The recoil ejection of Si from the surface of bare β-Si3N4(10-10) after 2 N → 3 O substitution at 3.0 nm⁻² (Si given 21.42 eV along the outward surface normal, 2 Si-N and 2 Si-O bonds to the rest of the surface, Δz = 0.88 Å below the highest atom, 1.32 nm² cell, 0 K, single run) was studied in r²SCAN molecular dynamics, where its rise of the Si (at 41.48 fs) equals 3.55 Å, its rise of the Si (at 52.23 fs) equals 4.06 Å, its rise of the Si (at 64.78 fs) equals 4.54 Å, its rise of the Si (at 81.27 fs) equals 5.07 Å and its rise of the Si (at 99.15 fs) equals 5.57 Å.